crystal	symmetry	functional	result	experiment
HgV4Cl8	C2/m	r²SCAN+U	m*$_{h}$,b 0.43 m_0	-
CuZrF$_{6}$	I4/mmm, No. 139	DFT-r2SCAN	hole effective mass m$_{h}$* in the (001) plane 12 m_0; m$_{h}$* (∥ c) 1.1 m_0	-
KCoTiO$_{4}$	I$\bar{4}$, No. 82	r²SCAN+U	hole effective mass m$_{h}$* in the (001) plane 1.8 m_0	-
BaGaF5	P212121	DFT-r2SCAN	effective hole mass parallel to a 9.6 m_0; m*$_{h}$,b 24 m_0	-
Rb$_{2}$ZrCl$_{8}$	C2/m, No. 12	r²SCAN+rVV10	hole mass 6° off [101] 2.7 m_0; m*$_{h}$,b 3.4 m_0; hole mass 10° off [10$\bar{1}$] 14 m_0	-
LiMnAlH$_{6}$	P2$_{1}$/c, No. 14	DFT-r2SCAN	effective hole mass parallel to a 6.8 m_0; m*$_{h}$,b 21 m_0	-
C$_{14}$H$_{16}$N$_{6}$O$_{4}$	P2$_{1}$, No. 4	r²SCAN+rVV10	effective hole mass parallel to a 1.1 m_0	-
As$_{2}$Se$_{5}$	Fdd2, No. 43	r²SCAN+rVV10	m$_{h}$* (∥ c) 2.0 m_0; m*$_{h}$,b 3.2 m_0; effective hole mass parallel to a 5.7 m_0	-
CsRbKH3	P21/m	r²SCAN+rVV10	effective hole mass parallel to a 0.72 m_0; m*$_{h}$,b 4.6 m_0; effective hole mass along the ab-plane normal 9.1 m_0	-
LiCoF$_{4}$	P2$_{1}$/c, No. 14	r²SCAN+U	m$_{h}$* (∥ c) 16 m_0; m*$_{h}$,b 32 m_0	-
BaCeTcN$_{4}$	P2$_{1}$/m, No. 11	DFT-r2SCAN	m*$_{h}$,b 7.2 m_0; hole effective mass at 13° from the a axis 18 m_0	-
BaCu2(PO4)2	P-1	DFT-r2SCAN	hole mass 11° off [1$\bar{1}$$\bar{1}$] 2.8 m_0; hole mass 17° off [110] 5.1 m_0; hole mass 17° off [1$\bar{1}$1] 32 m_0	-
Cs$_{3}$Cd(NO$_{3}$)I$_{4}$	Pnma, No. 62	r²SCAN+rVV10	effective hole mass parallel to a 1.9 m_0; m*$_{h}$,b 3.8 m_0; m$_{h}$* (∥ c) 6.2 m_0	-
21R-SiC	-	DFT-r2SCAN	hole effective mass m$_{h}$* in the (001) plane 1.1 m_0; m$_{h}$* (∥ c) 1.5 m_0	SiC (6H, P63mc): hole mass = 0.66 m_e (in the basal plane), hole mass = 1.85 m_e (along c, 298 K)
Na$_{3}$Y$_{2}$AcS$_{6}$	C2/m, No. 12	DFT-r2SCAN	effective hole mass along the ab-plane normal 0.91 m_0; effective hole mass parallel to a 2.5 m_0; m*$_{h}$,b 2.6 m_0	-
InAlS$_{2}$	C2/m, No. 12	r²SCAN+rVV10	m$_{h}$ at 2° to the (100) plane normal 0.21 m_0; m$_{h}$* (2° from c) 0.38 m_0; m*$_{h}$,b 1.7 m_0	-